Ba2NF (#166), (0001)-plane biaxial strain: +2.4%, cell clamped out of plane by HSE06 -> calculated direct band gap 1.912 eV
Mg2Zn3Se5 (#160) by r2SCAN -> lowest optical-branch frequency at the BZ center (negative for an imaginary mode) 36.02 cm-1, lattice thermal conductivity (κ_xx + κ_yy + κ_zz)/3 at 300 K 12.17 W/m·K, in-plane (⊥ c) lattice thermal conductivity at 300 K 13.69 W/m·K, lattice thermal conductivity (κ_xx + κ_yy + κ_zz)/3 at 300 K with one isotope per element 12.94 W/m·K